DFT results

r2SCAN+rVV10 predicts that HfI4 adsorbed on a full inhibitor layer of aniline (bound by aniline → C6H6N* + ½ H2; 2.0 per nm²), less one molecule per cell, on clean (110) facet of W (1.48 nm² surface unit cell) has a shortest distance from the molecule's I to the surface's W of 2.83 Å, a shortest distance from the molecule's Hf to the surface's W of 2.71 Å, a height of the precursor's Hf above the undisturbed layer's top heavy atom of 0.0 Å and a net Bader charge of the adsorbed molecule of -0.63 e.